DFT results

Task: estimate the revPBE result for the (11-20) surface of Ga2PAs [P3m1] (3.9 Å film) (remark: doubtful: it includes the strain energy of another functional's geometry).
Answer: surface energy σ 0.4 J m-2

Q: What does rigid-ion Morse (force field) give for the (110) surface of Mg3ZnO4 [P4/mmm] (6.3 Å film)?
A: The surface energy σ is 1.1 J m-2.

Q: What does DFT (PBE) give for Ag$_2$NiSn(100) [P4/nmm] (thickness t = 6.2 Å) (remark: doubtful: it includes the strain energy of another functional's geometry)?
A: The surface energy σ is 0.8 J m-2.

Q: What does PBEsol+D3 give for ordered In$_{0.5}$Al$_{0.5}$P$_{0.25}$As$_{0.75}$(010) [Cm] (thickness t = 6.1 Å) (remark: doubtful: it includes the strain energy of another functional's geometry)?
A: The surface energy σ is 0.9 J m-2.

Task: estimate the PET-OMAD-S (machine-learned potential) result for orthorhombic palladium monogermanide(010) (thickness t = 5.3 Å).
Answer: surface energy σ 1.3 J m-2

Q: What does PBE+D3(BJ) give for zinc blende gallium(III) phosphide(110) (thickness t = 15.4 Å)?
A: The surface energy σ is 1.0 J m-2.
In the lab, the (110) surface of GaP (F-43m) shows a surface energy of 1.9 J/m² (zinc-blende, (110) face).

Q: What does DFT (PBE) give for Co$_4$Cu(001) [Immm] (thickness t = 18.2 Å) (remark: doubtful: it includes the strain energy of another functional's geometry)?
A: The surface energy σ is 2.4 J m-2.

Task: estimate the DFT (PBE) result for hcp technetium(10$\bar{1}$0) (thickness t = 7.1 Å) (remark: doubtful: it includes the strain energy of another functional's geometry).
Answer: surface energy σ 2.5 J m-2

Task: estimate the DFT (PBEsol) result for TiMoN$_2$(11$\bar{2}$0) [P$\bar{6}$m2] (thickness t = 3.5 Å).
Answer: surface energy σ 1.6 J m-2

Task: estimate the LDA (VWN) result for the (001) surface of rock-salt TiN [Fm-3m] (10.6 Å film) (remark: doubtful: it includes the strain energy of another functional's geometry).
Answer: surface energy σ 1.8 J m-2

Task: estimate the SevenNet-l3i5 (machine-learned potential) result for Mo$_3$CrN$_4$(10$\bar{1}$0) [P$\bar{3}$m1] (thickness t = 4.9 Å).
Answer: surface energy σ 1.1 J m-2

Q: What does DFT (PBEsol) give for ordered HgSe$_{0.5}$Te$_{0.5}$(11$\bar{2}$0) [P3m1] (thickness t = 6.6 Å) (remark: doubtful: it includes the strain energy of another functional's geometry)?
A: The surface energy σ is 0.1 J m-2.

Task: estimate the DFT (r2SCAN) result for B20 PtGa(001) (thickness t = 7.5 Å) (remark: doubtful: it includes the strain energy of another functional's geometry).
Answer: surface energy σ 1.1 J m-2

Q: What does MACE-MPA-0 (machine-learned potential) give for body-centered cubic molybdenum(111) (thickness t = 4.5 Å)?
A: The surface energy σ is 3.0 J m-2.
In experiments on Mo (Im-3m), the mean surface energy is 1.96 J/m² (at melting point).

Task: estimate the SCAN result for the (11-20) surface of AlGaMgO4 [R3m] (6.3 Å film) (remark: doubtful: it includes the strain energy of another functional's geometry).
Answer: surface energy σ 1.0 J m-2

Q: What does PET-OMAD-S (machine-learned potential) give for MgHfN$_2$(110) [I$\bar{4}$2d] (thickness t = 3.4 Å)?
A: The surface energy σ is 1.7 J m-2.

Task: estimate the DFT (LDA) result for the (010) surface of In2GaAsP2 [Cc] (12.3 Å film) (remark: doubtful: it includes the strain energy of another functional's geometry).
Answer: surface energy σ 0.8 J m-2

Q: What does DFT (r2SCAN) give for the (010) surface of Au2O3 [Fdd2] (9.6 Å film)?
A: The surface energy σ is 1.4 J m-2.

Q: What does DFT (PBE) give for Ta$_2$V(110) [I4/mmm] (thickness t = 6.7 Å) (remark: doubtful: it includes the strain energy of another functional's geometry)?
A: The surface energy σ is 2.4 J m-2.

Task: estimate the DFT (PBE) result for ordered In$_{0.2}$Ga$_{0.4}$Al$_{0.4}$Sb(11$\bar{2}$0) [R3m] (thickness t = 6.6 Å) (remark: doubtful: it includes the strain energy of another functional's geometry).
Answer: surface energy σ 0.5 J m-2

Q: What does MACE-MPA-0+D3(BJ) (machine-learned potential) give for ScGaAlN$_3$(11$\bar{2}$0) [P3m1] (thickness t = 8.1 Å)?
A: The surface energy σ is 1.8 J m-2.

Q: What does PET-OMat-S (machine-learned potential) give for ordered In$_{0.75}$Ga$_{0.25}$N(010) [Cm] (thickness t = 5.2 Å)?
A: The surface energy σ is 1.3 J m-2.

Task: estimate the DFT (PBEsol) result for the (10-10) surface of cinnabar CdTe [P3121] (9.1 Å film).
Answer: surface energy σ 0.4 J m-2

Task: estimate the optB88-vdW result for TiIrSi$_2$(010) [Pmc2$_1$] (thickness t = 13.9 Å) (remark: doubtful: it includes the strain energy of another functional's geometry).
Answer: surface energy σ 1.7 J m-2